Compound	System	Functional	Remark	Result
isolated system of one neutral tin atom and one neutral antimony atom	lowest electronic state found, interaction energy divided by the bare nuclear Coulomb repulsion	scalar-relativistic r²SCAN	not checked against measurements	screening function φ(0.8 Å) 0.0159; screening function φ(0.9 Å) 0.0114; screening function φ(1 Å) 0.00804; screening function φ(1.1 Å) 0.00562; screening function φ(1.2 Å) 0.00393; screening function φ(1.3 Å) 0.00276
isolated system of one neutral lithium atom and one neutral thallium atom	lowest electronic state found, interaction energy divided by the bare nuclear Coulomb repulsion	scalar-relativistic r²SCAN	not checked against measurements	screening function φ(0.125 Å) 0.356; screening function φ(0.15 Å) 0.303; screening function φ(0.2 Å) 0.224; screening function φ(0.25 Å) 0.173; screening function φ(0.3 Å) 0.138; screening function φ(0.35 Å) 0.111
isolated system of one neutral chromium atom and one neutral bismuth atom	lowest electronic state found, interaction energy divided by the bare nuclear Coulomb repulsion	scalar-relativistic r²SCAN	not checked against measurements; lacks spin-orbit coupling, which matters here	screening function φ(1.8 Å) 0.000414; screening function φ(2 Å) 0.000119; screening function φ(2.2 Å) -3.25e-05; screening function φ(2.4 Å) -0.000105
an isolated pair of neutral N and Y atoms	lowest electronic state found, the interaction energy over the bare nuclei's repulsion	scalar-relativistic r²SCAN	not checked against measurements	screening function φ(0.15 Å) 0.347; screening function φ(0.2 Å) 0.270; screening function φ(0.25 Å) 0.218; screening function φ(0.3 Å) 0.174; screening function φ(0.35 Å) 0.138; screening function φ(0.4 Å) 0.111
isolated system of one neutral lithium atom and one neutral xenon atom	lowest electronic state found, interaction energy divided by the bare nuclear Coulomb repulsion	scalar-relativistic r²SCAN	not checked against measurements	screening function φ(0.35 Å) 0.143; screening function φ(0.4 Å) 0.118; screening function φ(0.45 Å) 0.0998; screening function φ(0.5 Å) 0.0850; screening function φ(0.6 Å) 0.0619; screening function φ(0.7 Å) 0.0451
an isolated pair of neutral Cs and Hf atoms	lowest electronic state found, the interaction energy over the bare nuclei's repulsion	scalar-relativistic r²SCAN	not checked against measurements; lacks spin-orbit coupling, which matters here	screening function φ(2 Å) 0.000239; screening function φ(2.2 Å) 0.000116; screening function φ(2.4 Å) 4.83e-05; screening function φ(2.6 Å) 1.03e-05; screening function φ(2.8 Å) -1.22e-05; screening function φ(3 Å) -2.56e-05
an isolated pair of neutral Co and Rb atoms	lowest electronic state found, the interaction energy over the bare nuclei's repulsion	scalar-relativistic r²SCAN	not checked against measurements	screening function φ(0.25 Å) 0.177; screening function φ(0.3 Å) 0.141; screening function φ(0.35 Å) 0.109; screening function φ(0.4 Å) 0.0856; screening function φ(0.45 Å) 0.0691; screening function φ(0.5 Å) 0.0562
isolated system of one neutral scandium atom and one neutral rubidium atom	lowest electronic state found, interaction energy divided by the bare nuclear Coulomb repulsion	scalar-relativistic r²SCAN	not checked against measurements	screening function φ(1.2 Å) 0.00686; screening function φ(1.3 Å) 0.00518; screening function φ(1.4 Å) 0.00390; screening function φ(1.5 Å) 0.00294; screening function φ(1.6 Å) 0.00221; screening function φ(1.8 Å) 0.00123
isolated system of one neutral nitrogen atom and one neutral potassium atom	lowest electronic state found, interaction energy divided by the bare nuclear Coulomb repulsion	scalar-relativistic r²SCAN	not checked against measurements	screening function φ(0.8 Å) 0.0299; screening function φ(0.9 Å) 0.0193; screening function φ(1 Å) 0.0125; screening function φ(1.1 Å) 0.00827; screening function φ(1.2 Å) 0.00567; screening function φ(1.3 Å) 0.00406
isolated system of one neutral gallium atom and one neutral xenon atom	lowest electronic state found, interaction energy divided by the bare nuclear Coulomb repulsion	scalar-relativistic r²SCAN	not checked against measurements	screening function φ(0.3 Å) 0.124; screening function φ(0.35 Å) 0.0977; screening function φ(0.4 Å) 0.0785; screening function φ(0.45 Å) 0.0622; screening function φ(0.5 Å) 0.0497; screening function φ(0.6 Å) 0.0334
an isolated pair of neutral He and Ca atoms	lowest electronic state found, the interaction energy over the bare nuclei's repulsion	scalar-relativistic r²SCAN	not checked against measurements	screening function φ(0.6 Å) 0.0850; screening function φ(0.7 Å) 0.0647; screening function φ(0.8 Å) 0.0509; screening function φ(0.9 Å) 0.0402; screening function φ(1 Å) 0.0314; screening function φ(1.1 Å) 0.0241
isolated system of one neutral cobalt atom and one neutral hafnium atom	lowest electronic state found, interaction energy divided by the bare nuclear Coulomb repulsion	scalar-relativistic r²SCAN	not checked against measurements; r2SCAN's free Co atom has a configuration that isn't the lowest in CCSD(T); lacks spin-orbit coupling, which matters here	screening function φ(1 Å) 0.00433; screening function φ(1.1 Å) 0.00275; screening function φ(1.2 Å) 0.00169; screening function φ(1.3 Å) 0.000985; screening function φ(1.4 Å) 0.000513; screening function φ(1.5 Å) 0.000210